[PW91] Ni4AuCuSn2 [R-3m], +4.5% biaxial strain in the (0001) plane, other dimensions held: DOS within ~0.2 eV of E_F = 0.580 states/eV per atom
[r2SCAN+rVV10] PdCoSi [Amm2]: DOS within ~0.2 eV of E_F = 0.403 states/eV per atom, spin polarization near the Fermi level = -48.48 %, maximum local spin moment = 1.389 μ_B
[WC] GaSb [R-3m] (remark: doubtful): DOS within ~0.2 eV of E_F = 0.043 states/eV per atom
[revTPSS] MnFe3Ni4 [I4/mmm]: DOS within ~0.2 eV of E_F = 0.836 states/eV per atom, spin polarization near the Fermi level = -47.57 %, maximum local spin moment = 3.121 μ_B
[GGA-PBE] NbMo3N4 [P-6m2], +2% biaxial strain in the (10-10) plane: DOS within ~0.2 eV of E_F = 0.361 states/eV per atom
[WC] Hf2Au [I4/mmm]: DOS within ~0.2 eV of E_F = 0.363 states/eV per atom, average Fermi velocity = 4.903 10⁵ m/s
[LDA+SOC] LaScGe [I4/mmm]: DOS within ~0.2 eV of E_F = 1.306 states/eV per atom
[r2SCAN+rVV10] RhCo3Pt [R3m], +1.6% biaxial strain in the (0001) plane: DOS within ~0.2 eV of E_F = 0.926 states/eV per atom, spin polarization near the Fermi level = -57.84 %, maximum local spin moment = 2.067 μ_B
[WC] LiPtIn2 [Fm-3m]: DOS within ~0.2 eV of E_F = 0.250 states/eV per atom, average Fermi velocity = 10.84 10⁵ m/s
[LDA] SrNbO3 [Pm-3m], at 20 GPa: DOS within ~0.2 eV of E_F = 0.211 states/eV per atom
[GGA-PBE] V2NbN3 [P-6m2], on the lattice of Ta2NbN3 (remark: doubtful): DOS within ~0.2 eV of E_F = 0.164 states/eV per atom
[LDA] CoMnAs2 [Pmn21], at 16 GPa: DOS within ~0.2 eV of E_F = 0.778 states/eV per atom, spin polarization near the Fermi level = -42.79 %, maximum local spin moment = 0.803 μ_B